Calculated properties

intermetallic LaNiPt4 (space group P6/mmm)
functional: r²SCAN
formation energy: -0.78 eV/atom

intermetallic CaZn17Al (space group R3m)
functional: r²SCAN
formation energy: -0.06 eV/atom

lanthanum tin oxide (La3SnO3) (space group C2/m)
functional: r²SCAN
formation energy: -2.89 eV/atom

gold niobium sulfide (AuNb2S4) (space group P3m1)
functional: r²SCAN+rVV10
formation energy: -0.98 eV/atom